DFT results

Crystal, System, Functional, Remark, Result
reaction Zn(C2H5)(hfac)* → Zn(hfac)* + C2H5* on Ir(111), hfac: hexafluoroacetylacetonate, RPBE//rev-vdW-DF2, this method puts whole depositions too far uphill, reaction energy (each species adsorbed separately) -0.38 eV
isolated slab of 10 cation layers cleaved from bulk rutile TiO2 (P42/mnm) along the (101) plane, clean surface, r2SCAN on r2SCAN+rVV10 geometries, not checked against measurements; these methods wrongly put other TiO2 phases below rutile, energy relative to the bulk rutile (P42/mnm) phase 194.8 meV per cation
interstitial O in amorphous In-Ga oxide (In:Ga = 1:2), "at a site where it rests at charge 0 as a peroxide ion, with O bonded to Ga at 1.95 Å, In at 2.18 Å, and O bonded to In at 2.14 Å, In at 2.15 Å, Fermi level at the conduction band minimum, against ½O2", HISS, "a learned potential made the glass; not checked against measurements, and a related check on crystals missed; a single hole may be bound too weakly; one site in one model; includes a lasting rearrangement of the glass", formation energy (charge -1) -0.29 eV
elemental silicon (Si), "(Au_{Si} + C_{Si}) complex, charge 0, spin 1/2, about Cs symmetry, nucleus: Si with 4 Si at 2.35 to 2.38 Å, 7.63 Å from the atom with the most spin, mean of 2 alike", r2SCAN on HSE06 geometries, the isotropic part lacks core polarization, isotropic ²⁹Si hyperfine coupling a -13.7 MHz; axial ²⁹Si hyperfine coupling b (A∥ = a + 2b) -2.08 MHz
"F-doped β-Ga2O3 (C2/m, 1.67% of O sites substituted, 9.5×10²⁰ cm⁻³)", "neutral dopants periodically arranged on C_s sites adjoining 3 Ga (including 1 tetrahedral), undoped lattice constants from r2SCAN, SOC omitted", r²SCAN, "the same calculation in HSE06 missed its lab check; another form is close in energy, and other methods may prefer it", optical effective mass along a (undoped host with as many electrons in rigid bands) 0.436 m_e; optical effective mass along b (undoped host with as many electrons in rigid bands) 0.424 m_e; optical effective mass normal to a and b (undoped host with as many electrons in rigid bands) 0.417 m_e
V_O containing one H in amorphous In_1Ga_3Zn_6O_x, "q = -1, H–Zn = 1.62 and 1.67 Å, nearest O at 2.63 Å from H", r²SCAN, a learned potential made the glass; this method's wavenumbers just missed their lab check, highest harmonic wavenumber of H 1687 cm-1; Bader charge of H -0.43 e
clean (0001) surface of ruthenium, "(benzene)(1,3-cyclohexadiene)ruthenium adsorbed on a full inhibitor layer of acetic acid (bound by AcOH → C2H3O2* + ½ H2; 7.6 per nm²), less one molecule per cell,, 1.57 nm² periodic slab model", transition-state theory on r2SCAN+rVV10, not checked against measurements; with estimated vibrations, log10 of the rate constant of molecular desorption in s⁻¹ (150 °C) 12.9
gas-phase dissociative ionization e⁻ + Sn(allyl)Me3 → Sn(allyl)Me2⁺ + CH3 + 2 e⁻, -, B2GP-PLYP-D3(BJ)//ωB97X-D3(BJ), not checked against measurements, thermochemical threshold energy at 0 K 8.95 eV